* Al in the Σ = 5 (210) symmetric tilt boundary of fcc Cu, tilt axis [001], with 1.17 solute atoms per square nanometre: r2SCAN (remark: this method missed its lab check) minimum segregation energy over all sites, relative to the most stable bulk Cu site (negative if bound) -0.16 eV